DFT results

amorphous-phase InGaZnO₄, O atom (bonded to 3 In and 1 Zn; 2.39 Å from the defect) at interstitial H (charge -1; as H on metal; nearest metals Ga at 1.6 Å, In at 2.5 Å, In at 2.8 Å, In at 3.1 Å and Ga at 3.2 Å) / HSE06 on r2SCAN geometries (remark: such values missed their lab check; a learned potential made the glass; usually not the lowest form at this charge) / NQCC C_Q for ¹⁷O: -2.89 MHz
the gas-phase reaction MoCl5 + H2O → MoCl4(OH) + HCl / r2SCAN-D4//PBE0-D3(BJ) (remark: not checked against measurements) / ΔH_rxn at 298 K: -4.2 kJ/mol
(001)Si/SiO₂ structure (model no. 2), O atom (bonded to 2 Si at 1.61 to 1.62 Å with an angle of 133°; 2.2 Å from the defect's centre; 5.2 Å into the amorphous SiO2 from the interface) at an O vacancy (charge 0; 3.9 Å into the amorphous SiO2 from the interface) in a stack / PBEsol ΔSCF on HSE06 geometries (remark: atoms' shifts narrowly missed their lab check; one small model of the interface) / XPS binding-energy shift of O 1s from the same atom's defect-free value: -0.14 eV / contribution of initial-state effects to the oxygen 1s XPS shift compared with the same atom without the defect: 0.11 eV / final-state contribution to the O 1s core-level shift relative to the same atom without the defect: -0.25 eV
clean Ru(0001) surface, full inhibitor layer of hexanethiol (bound by HexSH → C6H13S* + ½ H2), 1.57 nm² periodic slab, molecular surface concentration 5.7 nm⁻² / r2SCAN+rVV10 (remark: this method missed its lab check on layers' densities and losses) / reaction energy per molecule, averaged over the layer: -2.60 eV / reaction energy for reinstating the most weakly bound molecule in the layer: -2.35 eV